Simulation summary

CuPt-ordered In₀.₅Ga₀.₅As in R3m, +3.6% (0001) biaxial strain, out-of-plane dimension fixed | GGA-PBEsol | avg. NN distance rNN 2.557 Å | minimum first-shell distance around In 2.650 Å | first-shell In bond distance (max.) 2.667 Å
GeZnO₂ in P3m1, keeping the CdZnO₂ lattice | GGA-PBE | avg. NN distance rNN 2.054 Å | average distance from the Ge site to its 4 nearest neighbors 2.220 Å
HfMoS₄, 2D sheet | GGA-PBE | avg. NN distance rNN 2.467 Å | height difference Δz between the highest and lowest atoms 3.057 Å | a 3.417 Å | lattice constant b 5.962 Å | average distance from the Mo site to its 6 nearest neighbors 2.456 Å
orthorhombic tridymite (silicon(IV) oxide) in C222₁, +2% (001) biaxial strain, out-of-plane dimension fixed | GGA-PBEsol | avg. NN distance rNN 1.615 Å | minimum first-shell distance around O 1.610 Å | first-shell O bond distance (max.) 1.621 Å
zirconium(IV) oxide in P4₂/nmc, +3.38% shear, axes [110] and [001] | GGA-PBEsol | avg. NN distance rNN 2.070 Å | minimum first-shell distance around O 2.070 Å | first-shell O bond distance (max.) 2.076 Å
KLaZr₂O₆ in P4/mmm, keeping the KLaTi₂O₆ lattice | GGA-PBE | avg. NN distance rNN 2.116 Å | average distance from the Zr site to its 6 nearest neighbors 1.984 Å
Ge₂PBr, 2D sheet, biaxial in-plane strain ε = -2% | GGA-PBEsol | avg. NN distance rNN 2.472 Å | height difference Δz between the highest and lowest atoms 8.579 Å | minimum first-shell distance around Br 2.653 Å | first-shell Br bond distance (max.) 2.653 Å
MgCuP in Pnma, +5.4% shear strain between [001] and [010] | GGA-PBE | avg. NN distance rNN 2.470 Å | minimum first-shell distance around Cu 2.407 Å | first-shell Cu bond distance (max.) 2.500 Å
Co₃Sn₃Si in Cm, +2% (001) biaxial strain, out-of-plane dimension fixed | r²SCAN | avg. NN distance rNN 2.425 Å | minimum first-shell distance around Co 2.268 Å | first-shell Co bond distance (max.) 3.024 Å
tetragonal silicon(IV) sulfide in I4̄2d, -4.5% uniaxial deformation along [100], cell otherwise fixed | GGA-PBEsol | avg. NN distance rNN 2.133 Å | minimum first-shell distance around Si 2.130 Å | first-shell Si bond distance (max.) 2.139 Å
Ta₂W₃Ge₅Si₅ in Cm, -3.6% uniaxial deformation along [010], cell otherwise fixed | GGA-PBEsol | avg. NN distance rNN 2.607 Å | minimum first-shell distance around Ta 2.601 Å | first-shell Ta bond distance (max.) 2.728 Å
MgZnSn₂O₆ in R3, +2.4% (0001) biaxial strain, out-of-plane dimension fixed | GGA-PBEsol | avg. NN distance rNN 2.070 Å | minimum first-shell distance around Zn 2.065 Å | first-shell Zn bond distance (max.) 2.065 Å
CSi3 in P-4m2, +6.75% shear strain between [100] and [001] | GGA-PBE | avg. NN distance rNN 2.046 Å | minimum first-shell distance around Si 1.970 Å | first-shell Si bond distance (max.) 2.324 Å
Te₆O₁₁Br₂ in Cmcm, +1.5% shear, axes [001] and [010] | r²SCAN | avg. NN distance rNN 2.033 Å | minimum first-shell distance around O 1.900 Å | first-shell O bond distance (max.) 2.051 Å
ordered W₀.₅Mo₀.₅S₂, 2D sheet, biaxial in-plane strain ε = +2.25% | LDA | avg. NN distance rNN 2.399 Å | height difference Δz between the highest and lowest atoms 3.069 Å | minimum first-shell distance around S 2.396 Å | first-shell S bond distance (max.) 2.405 Å
GeSi₂N₄ in Pm, +2% (001) biaxial strain, out-of-plane dimension fixed | GGA-PBE | avg. NN distance rNN 1.782 Å | minimum first-shell distance around Ge 1.855 Å | first-shell Ge bond distance (max.) 1.890 Å
GeGa2Te4 in I-4m2, on the lattice of GeSb2Te4 | GGA-PBEsol | avg. NN distance rNN 2.865 Å | average distance from the Ga site to its 6 nearest neighbors 2.955 Å
CuScSe₂ in I4̄2d, keeping the CuInSe₂ lattice | GGA-PBE | avg. NN distance rNN 2.519 Å | average distance from the Sc site to its 4 nearest neighbors 2.605 Å
PbSrHf2O6 in Pmm2, +2.25% shear strain between [010] and [100] | GGA-PBE | avg. NN distance rNN 2.166 Å | minimum first-shell distance around Pb 2.538 Å | first-shell Pb bond distance (max.) 2.572 Å
ordered Ga₀.₅Al₀.₅N in P3m1, +2% (0001) biaxial strain, out-of-plane dimension fixed | GGA-PBEsol | avg. NN distance rNN 1.932 Å | minimum first-shell distance around Ga 1.963 Å | first-shell Ga bond distance (max.) 1.979 Å
Cd₅SSe₂Te₂ in R3m, -4.5% (0001) biaxial strain, out-of-plane dimension fixed | GGA-PBE | avg. NN distance rNN 2.613 Å | minimum first-shell distance around Se 2.603 Å | first-shell Se bond distance (max.) 2.627 Å
Co₂ZrSi₂ in I4/mmm, +1.5% shear, axes [100] and [001] | GGA-PBEsol | avg. NN distance rNN 2.342 Å | minimum first-shell distance around Si 2.214 Å | first-shell Si bond distance (max.) 2.343 Å
LiAgB₂Si₂ in P3̄m1, keeping the LiCuB₂Si₂ lattice | GGA-PBE | avg. NN distance rNN 2.213 Å | average distance from the Ag site to its 12 nearest neighbors 2.831 Å
ZrNb3Si2Ge2 in Pmm2, +1.6% biaxial strain in the (001) plane, other dimensions held | GGA-PBEsol | avg. NN distance rNN 2.671 Å | minimum first-shell distance around Nb 2.651 Å | first-shell Nb bond distance (max.) 3.252 Å